Re6GaIr [#129], 2 + 2 superlattice / PET-OMat-S (machine-learned potential) / incompressibility 270 GPa
WMoSe2S2 [P-6m2], 2 + 2 superlattice / rev-vdW-DF2 / incompressibility 53 GPa
RbNaH2O2 [#6] / MACE-MPA-0 (machine-learned potential) / incompressibility 13 GPa
BaSrZrSnO6 [#99], 1 + 1 superlattice / rigid-ion Morse (force field) / incompressibility 167 GPa
ScInB2O6 [#148], 1 + 1 superlattice / MACE-MPA-0 (machine-learned potential) / incompressibility 150 GPa
calcium hydride [#225] / DFT-PBE / incompressibility 43 GPa
YbRbSSe [R3m] / MACE-MPA-0 (machine-learned potential) / incompressibility 24 GPa
LaYBr3Cl3 [#174], 1 + 1 superlattice / MACE-MPA-0 (machine-learned potential) / incompressibility 26 GPa
Ni2Pt2GeSi3 [#6], 1 + 1 superlattice / MACE-MPA-0 (machine-learned potential) / incompressibility 160 GPa
Ga2AsP [#115], 2 + 2 superlattice / PET-OMat-S+D3(BJ) (machine-learned potential) / incompressibility 73 GPa
ZrTiSe4 [#164] / DFT (LDA) / incompressibility 40 GPa
PtAg2Au2 [P2/m], 1 + 1 superlattice / EAM (force field) / incompressibility 151 GPa
TiAlW4 [#65], 1 + 1 superlattice / EAM (force field) / incompressibility 175 GPa
PdNiSe4 [#10] / DFT-PBE / incompressibility 48 GPa
Zr2NiPtGe2 [#115], 1 + 1 superlattice / PET-OMat-S (machine-learned potential) / incompressibility 140 GPa
BAlSbAs [#6], 1 + 1 superlattice / PET-OMat-S (machine-learned potential) / incompressibility 68 GPa
ScInN2 [#156], 1 + 1 superlattice / DFT-PBEsol / incompressibility 139 GPa
LaCeCu2Sn2 [#164], 1 + 1 superlattice / SevenNet-0 (machine-learned potential) / incompressibility 60 GPa
Zn2Cd2S2TeSe [#113], 2 + 2 superlattice / Stillinger-Weber (force field) / incompressibility 66 GPa
Al4P2AsSb [#82] / GFN1-xTB (tight binding) / incompressibility 71 GPa
CoRhNi2Cu2 [#156], 1 + 1 superlattice / PET-OMat-S (machine-learned potential) / incompressibility 181 GPa
In2IBr [#38], 1 + 1 superlattice / PET-OMat-S+D3(BJ) (machine-learned potential) / incompressibility 18 GPa
ZrNbCN [#129], 2 + 2 superlattice / MACE-MPA-0 (machine-learned potential) / incompressibility 289 GPa
Janus SnSSe [P3m1] / PBEsol+D3(BJ) / incompressibility 46 GPa
TaNbCN [#156] / MACE-MPA-0 (machine-learned potential) / incompressibility 288 GPa
NiFe2Co [#187] / PET-OMat-S (machine-learned potential) / incompressibility 131 GPa
MgZnCd2Te4 [#25], 1 + 1 superlattice / PET-OMat-S (machine-learned potential) / incompressibility 36 GPa
Pb2Cd2Se2TeS [#6], 1 + 1 superlattice / PET-OMAD-S (machine-learned potential) / incompressibility 46 GPa
AlInGa4P6 [#156], 1 + 1 superlattice / MACE-MPA-0 (machine-learned potential) / incompressibility 79 GPa
Co2Ni2GeSi3 [#6] / SevenNet-0 (machine-learned potential) / incompressibility 172 GPa
CoNiCu2 [#13], 2 + 2 superlattice / EAM (force field) / incompressibility 141 GPa
BaSrTiRuO6 [#123], 2 + 2 superlattice / SevenNet-0 (machine-learned potential) / incompressibility 152 GPa